- the gas-phase oxidative addition Rh(EtCp) + Si2H6 → Rh(EtCp)(SiH3)2: r2SCAN-D4//ωB97X-D3(BJ) (remark: the same calculation in ωB97M-V missed its lab check on transition metals' reaction enthalpies; a species has a lower, rearranged form) enthalpy of reaction at 298 K -257.0 kJ mol⁻¹
- ScI2 on (010)-oriented ScSi with a mixed Sc/Si terminating layer (crystal axes chosen so that c < a < b): r2SCAN+rVV10//rev-vdW-DF2 (remark: the same calculation in rev-vdW-DF2 missed its lab check) E_f [reference phases: Sc(s), HI(g), H2(g)] -5.54 eV
- zinc-blende InP, gallium atom occupying a phosphorus lattice site (Ga_P), net magnetization 2 μB (q = +2), 3 μB (q = +1): r2SCAN meta-GGA (remark: one charge is never the lowest (negative U); the same atoms are lower as another defect; the spin is unsure; one charge would lose its carrier to a band; such energies were too low in their lab check) photon energy of vertical emission on electron capture at charge +2, if radiative 1.03 eV
- splitting of NH2NH* into co-products NH2* and NH* on the (10-15) face of ruthenium: harmonic transition-state theory on rev-vdW-DF2 (remark: this method missed its lab check on barriers) log10 of the forward rate constant in s⁻¹ at 200 °C 8.0, log10 of the forward rate constant in s⁻¹ at 300 °C 9.0, log10 of the forward rate constant in s⁻¹ at 400 °C 9.7, log10(k_rev/s⁻¹) at 300 °C, per site at unit coverages -9.2
- OH-terminated a-MoO3 (4.1 OH/nm²) as a model for molybdenum native oxide, reaction O-H* + Hf(NMe2)4 → O-Hf(NMe2)3* + HNMe2 (Hf(NMe2)4 = tetrakis(dimethylamido)hafnium) at a full inhibitor layer of aniline (bound by aniline + OH* → C6H6N* + H2O; 2.7 per nm²), simulation cell cross-section 1.46 nm²: rev-vdW-DF2//r2SCAN+rVV10 (remark: not checked against measurements; one patch of a glass that a learned potential made) final-state energy with products adsorbed, relative to reactants at infinite separation -2.65 eV
- alpha-quartz SiO2, hafnium–hydrogen complex (Hf_Si–H_i), net magnetization 0 μB (q = +1), 1 μB (q = 0): DD-r2SCAN (remark: one charge is never the lowest (negative U); such barriers missed their lab check, and real ones can be far lower) Marcus activation energy for electron capture by the defect in charge state +1 0.26 eV
- clean RuAl(110) surface after uptake of 4.0 F atoms/nm², 1.00 nm^2 surface supercell: RPBE//r2SCAN+rVV10 (remark: a rebuilt layer, which a real surface needn't reach; r2SCAN+rVV10 missed its lab check on level shifts; r2SCAN+rVV10's magnetism here may be an artefact) electronic work function 4.94 eV, ΔΦ relative to the unmodified surface 0.36 eV
- ligand substitution [Ga(H2O)6]³⁺ + C5H7O2⁻ → [Ga(C5H7O2)(H2O)4]²⁺ + 2 H2O in water, ligand, in any protonation state: acetylacetonate: ωB97M-V/SMD//B3LYP-D4 with 12 explicit outer waters plus a DLPNO-CCSD(T) correction found without them (remark: the same calculation in ωB97M-V/SMD missed its lab check; the method's mean absolute error on like measurements is 2.3 log units) log₁₀ K_bind (25 °C) 12.7
- Sn(NMe2)4 adsorbed on bare amorphous InGaZnO4, coverage 0.86 per nm², intact: ωB97M-V//r2SCAN+rVV10 (remark: not checked against measurements; one small patch, and a learned potential made the glass) electronic adsorption energy ΔE_ads, exothermic negative -3.93 eV
- amorphous In-Zn-O with In:Zn = 1:5, Zn atom (bonded to 4 O; 3.44 Å from the defect) at an O vacancy holding one H (charge -1; as H on metal; the missing O was bonded to 4 Zn; nearest metals Zn at 1.8 Å, Zn at 1.9 Å, Zn at 2.2 Å, Zn at 2.8 Å and Zn at 3.4 Å): r2SCAN meta-GGA (remark: not checked against measurements; a learned potential made the glass; it may ionize in a larger cell; metals trap two of the electrons, and in HSE06 such forms are almost never as stable as charge +1; without the cell's charged background, about 0.2 eV higher per unit of positive charge; with the core hole its sign may differ) initial-state Zn 1s core-level shift (CLS) from the mean Zn binding energy in the defect-free film -0.05 eV, defect-induced initial-state shift in the Zn 1s binding energy of the same atom 0.07 eV
- amorphous Al2O3 with 7.2 OH/nm², reaction O-H* + MoO2Cl2 → O-MoO2Cl* + HCl at a full inhibitor layer of iodoethane (bound by EtI + H* → C2H5* + HI; 4.5 per nm²), less one molecule per cell,, 1.11 nm² slab cell, gas phase at 10 Pa: transition-state theory on r2SCAN+rVV10 (remark: not checked against measurements; one patch of a glass that a learned potential made; the slab has a lower form; with estimated vibrations) log10 of the net rate per site in s⁻¹ at 250 °C, ignoring competing reactions 3.4, log10 of the net rate per site in s⁻¹ at 400 °C, ignoring competing reactions 2.5, log10 of the net rate per site in s⁻¹ at 550 °C, ignoring competing reactions 1.9
- α-GeTe, cobalt atom occupying a germanium lattice site (Co_Ge), atoms exchanged with reservoirs of the pure elements: rev-vdW-DF2 with HSE06 band edges (remark: not checked against measurements) formation energy with the Fermi level at midgap 0.80 eV, favored charge state for the Fermi level at the gap center -3 e
- nitrogen-incorporated SiO2 on Si(001), Si dangling bond (backed by three Si, a centre of the Pb family) near the interface, 1.0 Å into the Si from interface 1, total charge 0, reaction: Si• + H2 → Si-H + H: LC-ωPBE (remark: one path at one site in one model; the released atom ends up bonded, not free; the same calculation in HSE06 missed its lab check) energy barrier from the initial state to the transition state 0.54 eV, reverse energy barrier 0.46 eV, reaction energy 0.09 eV
- m-ZrO2, titanium atom occupying a zirconium lattice site (Ti_Zr), charge -2, spin 1, about C1 symmetry, nucleus: O with 3 Zr at 2.11 to 2.19 Å and 1 Ti at 2.31 Å, 2.31 Å from the atom with the most spin: HSE06 hybrid DFT principal component of A(¹⁷O) with the smallest absolute value 0.77 MHz, oxygen-17 hyperfine interaction tensor eigenvalue with the middle absolute value 1.62 MHz, ¹⁷O A-tensor eigenvalue of largest magnitude 2.66 MHz, core correction A1c to the ¹⁷O Fermi-contact hyperfine coupling 0.09 MHz
- P42/nmc tetragonal HfO2, In on 12.5% of cation sites, compensating O vacancies on 3.12% of O sites, unstressed, disorder represented by a single Hf28In4O62 quasirandom cell: DFT-LDA (remark: the same calculation in r2SCAN+rVV10 missed its lab check; the tetragonal cell is distorted, and is tetragonal only on average) energy above the polar orthorhombic phase (Pca2_1) 1.4 meV per formula unit
- a-InGaZnO (In:Ga:Zn = 4:2:3), O atom (bonded to 1 In, 1 Ga and 1 Zn at 1.83 to 2.10 Å), defect-free, melt-quenched sample 4: HSE06 on r2SCAN geometries (remark: such values missed their lab check; a learned potential made the glass) nuclear quadrupole coupling constant C_Q of ¹⁷O 4.95 MHz
- attack of HF(aq) that breaks the Si–N bond of Si(NH2)F2-NH2 (a cluster representing silicon nitride), 3 additional explicit water molecules, 1 M etchant, associative mechanism: PBE0-D3(BJ)/SMD//B3LYP-D4 (remark: this method missed its lab check; ωB97M-V's Si-N barriers are far below those from measured etch rates) ΔG‡ at 25 °C (maximum rise in G from the reactants or any prior minimum) 53.3 kJ mol⁻¹, per-bond log10 TST rate (rate in s⁻¹) for 1 M etchant at T = 25 °C 3.5
- HfO2/SiO2 on Si(001) (model 2), Si atom (bonded to 4 O at 1.61 to 1.64 Å; 2.3 Å into the amorphous SiO2 from the SiO2/HfO2 interface nearest the channel's upper face) in a stack: HSE06 ΔSCF (remark: atoms' shifts narrowly missed their lab check; one small model of the interface; the frozen core made Si's shifts 12% too large in test molecules; includes this model's interface dipole) core-level shift (CLS) of Si 2p from its mean binding energy at interior sites of the silicon layer 4.00 eV
- titanium adatom on free-standing single-layer 1T-ZrS2: dielectric-dependent range-separated hybrid r2SCAN (remark: such values missed their lab check) (2+/1+) level relative to the valence band maximum 1.41 eV, (2+/1+) level's depth below the conduction band minimum 1.45 eV, (+2/+1) transition level referenced to vacuum -6.09 eV, (1+/0) level relative to the valence band maximum 2.02 eV, (1+/0) level's depth below the conduction band minimum 0.84 eV, (+1/0) transition level referenced to vacuum -5.49 eV
- bare Cu(111) surface, butanethiol adsorbed, 0.88 nm² slab cell, gas phase at 10 Pa: transition-state theory on optB88-vdW//r2SCAN+rVV10 (remark: not checked against measurements) lg θeq for molecular adsorption at 250 °C, with no reactions considered -4.1
- zinc- and silicon-codoped wurtzite AlN, with 8.33% and 8.33% of cation sites occupied, respectively, (0001) film, εxx = εyy = +3%, single SQS cell (Al40Zn4Si4N48): r2SCAN+rVV10 effective coordination number around Al 3.9, average first-shell bond length of Al 1.911 Å, effective coordination number around Zn 4.0, average first-shell bond length of Zn 2.046 Å, effective coordination number around Si 3.9, average first-shell bond length of Si 1.799 Å
- indium- and lanthanum-codoped wurtzite AlN, with 12.5% and 12.5% of cation sites occupied, respectively, zero external stress, random alloy modelled by one Al36In6La6N48 SQS, no domain walls: r2SCAN+rVV10 (remark: not checked against measurements) e33 1.55 C/m², e31 -0.62 C/m², e15 -0.53 C/m², e31,f -1.19 C/m²
- wurtzite AlN with 25% Er on the cation sublattice, unstressed, one Al36Er12N48 SQS, uniform polarity inversion across the flat-layer hexagonal state: r2SCAN meta-GGA (remark: the same calculation in r2SCAN+rVV10 missed its lab check; real films switch at far lower fields) forward intrinsic coercive field (maximum-slope estimate from the switching path) 27.4 MV/cm, theoretical intrinsic coercivity from the steepest slope of the polarization-reversal path, backward 25.4 MV/cm
- MoF6 adsorbed on bare TiN(100), coverage 0.86 per nm², intact: rev-vdW-DF2 (remark: the same calculation in r2SCAN+rVV10 missed its lab check) electronic adsorption energy ΔE_ads, exothermic negative -4.06 eV